{"formula": "amorphous In-Ga-Zn oxide (In:Ga:Zn = 3:2:1)", "case": "O atom (neighbours Ga at 1.91 Å (which has 5 O), Zn at 1.97 Å (4 O), Ga at 1.98 Å (4 O), In at 2.23 Å (6 O); 2.34 Å from the defect) at an O vacancy (charge 0; the missing O was bonded to 1 In, 2 Ga and 1 Zn; nearest metals In at 1.6 Å, Ga at 1.6 Å, Ga at 2.7 Å, Zn at 3.1 Å and Ga at 3.2 Å)", "xc": "r2SCAN with a full core hole", "remark": "such values missed their lab check; a learned potential made the glass; the structure isn't a minimum in HSE06", "O K-edge absorption onset shift relative to the same atom without the defect [eV]": -0.27, "O K-edge XANES centroid shift (same atom, with defect minus without) [eV]": -0.01}
{"formula": "indium zinc oxide (amorphous, 1 In per 3 Zn)", "case": "O atom (neighbours Zn at 1.94 Å (which has 4 O), Zn at 2.00 Å (3 O), Zn at 2.00 Å (4 O), Zn at 2.13 Å (4 O); 2.59 Å from the defect) at an O vacancy (charge 0; the missing O was bonded to 4 Zn; nearest metals Zn at 1.6 Å, Zn at 1.8 Å, Zn at 1.9 Å, Zn at 2.1 Å and Zn at 3.5 Å)", "xc": "r2SCAN with a full core hole", "remark": "such values missed their lab check; a learned potential made the glass", "O K-edge absorption onset shift relative to the same atom without the defect [eV]": 0.14, "O K-edge XANES centroid shift (same atom, with defect minus without) [eV]": 0.10}
{"formula": "indium zinc oxide (amorphous, 1 In per 2 Zn)", "case": "O atom (neighbours Zn at 1.94 Å (which has 4 O), Zn at 1.97 Å (4 O), Zn at 2.00 Å (4 O), In at 2.19 Å (4 O); 3.15 Å from the defect) at an O vacancy (charge 0; the missing O was bonded to 1 In and 3 Zn; nearest metals Zn at 1.6 Å, In at 1.6 Å, Zn at 2.2 Å, Zn at 2.8 Å and In at 3.3 Å)", "xc": "r2SCAN with half a core hole", "remark": "such values missed their lab check; a learned potential made the glass; it may ionize in a larger cell", "O K-edge absorption onset shift relative to the same atom without the defect [eV]": 0.17, "O K-edge XANES centroid shift (same atom, with defect minus without) [eV]": 0.04}
{"formula": "gallium zinc oxide (amorphous, 5 Ga per 1 Zn)", "case": "O atom (neighbours Ga at 1.89 Å (which has 4 O), Ga at 1.90 Å (4 O), Ga at 2.02 Å (5 O), Ga at 2.05 Å (5 O); 3.69 Å from the defect) at an O vacancy (charge +2; the missing O was bonded to 3 Ga; nearest metals Ga at 1.8 Å, Ga at 1.9 Å, Ga at 2.6 Å, Ga at 3.2 Å and Ga at 3.3 Å)", "xc": "r2SCAN with half a core hole", "remark": "such values missed their lab check; a learned potential made the glass; includes a lasting rearrangement of the glass", "O K-edge absorption onset shift relative to the same atom without the defect [eV]": 0.69, "O K-edge XANES centroid shift (same atom, with defect minus without) [eV]": -0.04}